ordered Sn0.5Ge0.5Te0.5Se1.5, ultrathin sheet
functional: MACE-MPA-0 (machine-learned potential)
remark: doubtful: the cell and its end members may not have kept one structure
ΔE_mix vs. isostructural 2D SnGeSe4 and 2D SnGeTe4: -4.370 meV per atom